Simulation summary

Task: estimate the PET-OMAD-S (machine-learned potential) result for Ta5W3 (R32, no. 155).
Answer: B0 222 GPa

Q: What does r2SCAN give for the (101) surface of CaNi2Cu4 (I4/mmm) (3.8 Å film)?
A: The γ_surf is 1.7 J/m2.